Calculated properties

According to GGA-PBEsol, Hf2TiMnAl3 (space group P6mm) has an energy of mixing ΔE_mix (reference states: Hf2Ti2Al3 and Hf2Mn2Al3, both in space group P6/mmm) of -18.59 meV per atom, a νH of 0.214, a polycrystalline longitudinal sound velocity of 5.260 km/s, a vt (polycrystal) of 3.172 km/s and an elastic Debye temperature θD of 411.6 K.